Simulation summary

According to DD-PBE0 on HSE06 geometries, substitutional platinum on the silicon site in β-N₄Si₃ (charge -1, spin 1/2, about C1 symmetry, nucleus: N with 2 Si at 1.66 to 1.67 Å and 1 Pt at 1.97 Å, 1.97 Å from the atom with the most spin) has an isotropic ¹⁴N hyperfine coupling a of 3.93 MHz, an axial ¹⁴N hyperfine coupling b (A∥ = a + 2b) of 2.98 MHz, a quadrupole coupling eQVzz/h of ¹⁴N of -2.05 MHz and a net spin on the atom (in its Voronoi cell) of 0.053 electrons.